Compound, Space group, Method, Remark, "Energy of mixing ΔE_mix (reference states: CaSnO3 and CaSiO3, both in space group Cmcm) [meV per atom]"
Ca2SnSiO6, "C2/m, monoclinic", rigid-ion Morse (force field), doubtful: the cell and its end members may not have kept one structure, 22.49